| Formula | Space group | System | Theory | Unpaired-spin count for q = +1 | Unpaired-spin count for q = 0 | Unpaired-spin count for q = -1 |
|---|---|---|---|---|---|---|
| orthorhombic Ba3ThSe5S2 | Imm2 | substitutional bromine impurity at the sulfur site | r2SCAN+rVV10 with HSE06 band edges | 0.00 | 1 | 0.00 |